Computed values

α-quartz SiO₂, Cu–N complex (Cuᵢ–N_O), charge +1, spin 1/2, about C1 symmetry, nucleus: O with 2 Si at 1.63 to 1.67 Å and 1 Cu at 2.31 Å, 2.31 Å from the atom with the most spin by r2SCAN on HSE06 geometries => quadrupole coupling eQVzz/h of ¹⁷O -4.54 MHz, net spin on the atom (in its Voronoi cell) 0.043 electrons
m-HfO₂, Ni replacing Hf, charge 0, spin 1, about C1 symmetry, nucleus: O with 3 Hf at 2.03 to 2.16 Å, 4.5 Å from the atom with the most spin by r2SCAN on HSE06 geometries (remark: the ground state is unsure) => quadrupole coupling eQVzz/h of ¹⁷O -1.13 MHz, net spin on the atom (in its Voronoi cell) 0.043 electrons